{"formula": "tetragonal IrPdZnSn(100) slab", "sg": "I-4m2, #119", "case": "12.4 Å film", "xc": "r2SCAN meta-GGA", "workfunction [eV]": 4.60}
{"formula": "Hägg carbide (Fe5C2)", "case": "(001) surface plane, 4.9 Å film", "xc": "DFT (PBEsol)", "workfunction [eV]": 4.54}
{"formula": "rhombohedral CoPdGe2Si2(11-20) slab", "sg": "R3m, #160", "case": "7.9 Å film", "xc": "r²SCAN+rVV10", "workfunction [eV]": 4.94}
{"formula": "orthorhombic GaO(110) slab", "sg": "Imm2, #44", "case": "8.6 Å film", "xc": "DFT (PBEsol)", "workfunction [eV]": 5.11}
{"formula": "tetragonal InAl8(001) slab", "sg": "I4/mmm, #139", "case": "8.0 Å film", "xc": "r2SCAN meta-GGA", "workfunction [eV]": 4.32}
{"formula": "monoclinic Fe8Co2Si(100) slab", "sg": "C2/m, #12", "case": "6.9 Å film", "xc": "DFT (PBEsol)", "workfunction [eV]": 4.54}
{"formula": "orthorhombic VPd2(100) slab", "sg": "Immm, #71", "case": "6.7 Å film", "xc": "DFT (PBEsol)", "workfunction [eV]": 4.50}
{"formula": "monoclinic NbVS5", "sg": "P21/m, #11", "case": "2D sheet, 1 layer", "xc": "rVV10", "workfunction [eV]": 5.01}
{"formula": "tetragonal Y5PdAl4(110) slab", "sg": "P4/mmm, #123", "case": "10.0 Å film", "xc": "vdW-DF2", "workfunction [eV]": 3.66}
{"formula": "CrB-type TiB(100) slab", "case": "6.5 Å film", "xc": "DFT (PBEsol)", "workfunction [eV]": 3.85}
{"formula": "tetragonal YPdBC(100) slab", "sg": "P4/nmm, #129", "case": "7.4 Å film", "xc": "r2SCAN meta-GGA", "remark": "doubtful", "workfunction [eV]": 3.35}
{"formula": "tetragonal Nb2Pt(101) slab", "sg": "I4/mcm, #140", "case": "10.0 Å film", "xc": "DFT (PBEsol)", "remark": "doubtful: this method may have relaxed the cell to another structure than the given one", "workfunction [eV]": 4.38}